Calculated properties

Calculations on an isolated pair of neutral Lu and Pb atoms (lowest electronic state found, relative to the separate atoms) with scalar-relativistic r2SCAN (remark: not checked against measurements) yield an interatomic potential energy U(r) at r = 1 Å of 329.4 eV and an interatomic potential energy U(r) at r = 1.1 Å of 211.3 eV.
Calculations on an isolated pair of neutral Hf and Tl atoms (lowest electronic state found, relative to the separate atoms) with scalar-relativistic Hartree-Fock (remark: not checked against measurements; lacks spin-orbit coupling, which matters here) yield an interatomic potential energy U(r) at r = 1.2 Å of 137.9 eV, an interatomic potential energy U(r) at r = 1.3 Å of 92.03 eV, an interatomic potential energy U(r) at r = 1.4 Å of 62.39 eV, an interatomic potential energy U(r) at r = 1.5 Å of 42.86 eV, an interatomic potential energy U(r) at r = 1.6 Å of 29.77 eV and an interatomic potential energy U(r) at r = 1.8 Å of 14.53 eV.
Calculations on the isolated neutral Re–Tl diatomic system (lowest electronic state found, relative to the separated-atom limit) with scalar-relativistic MP2 (remark: not checked against measurements; lacks spin-orbit coupling, which matters here; less sure, as one determinant describes the pair poorly) yield an interatomic potential energy U(r) at r = 2.2 Å of 2.011 eV and an interatomic potential energy U(r) at r = 2.6 Å of -0.120 eV.
Calculations on an isolated pair of neutral Tc and Re atoms (lowest electronic state found, relative to the separate atoms) with scalar-relativistic Hartree-Fock (remark: not checked against measurements) yield an interatomic potential energy U(r) at r = 0.35 Å of 10751.7 eV, an interatomic potential energy U(r) at r = 0.4 Å of 7363.6 eV, an interatomic potential energy U(r) at r = 0.45 Å of 5128.6 eV, an interatomic potential energy U(r) at r = 0.5 Å of 3611.9 eV, an interatomic potential energy U(r) at r = 0.6 Å of 1929.5 eV and an interatomic potential energy U(r) at r = 0.7 Å of 1104.7 eV.